DFT results

CH$_{3}$NC(CH$_{3}$)N on the Al-terminated (100) surface of RuAl; rev-vdW-DF2 (remark: the program warned about an electronic state); sum of net atomic Bader charges over the adsorbate: -1.68 e; adsorption-induced work function change at a coverage of one adsorbate per 1.07 nm²: -0.32 eV; highest harmonic vibrational frequency of the adsorbate: 3053 cm^-1
thiophene adsorbed on bare Rh(111), molecular adsorbate, areal density 1.01 nm⁻²; r2SCAN+rVV10 (remark: at best metastable, as a reacted form is lower in r2SCAN+rVV10); adsorbate charge state from Bader charge analysis (net charge, electron gain negative): -0.08 e; adsorbate-induced work-function shift, Δφ: -1.02 eV